DFT results

When GaN in the NaCl (B1) structure containing 4.17% beryllium and 4.17% zirconium on the metal sites (stress-free, one quasi-random Ga44Be2Zr2N48 cell) is calculated with PBEsol (remark: the same calculation in HSE06 missed its lab check), the theoretical energy gap (counting any defect levels) is 0.78 eV.
When ZrO2:Mg,Nb (6.25 and 12.5 cat%, respectively) in the monoclinic P21/c phase (stress-free, one quasi-random Zr26Nb4Mg2O64 cell) is calculated with HSE06 (remark: not checked against measurements), the theoretical energy gap (counting any defect levels) is 4.65 eV.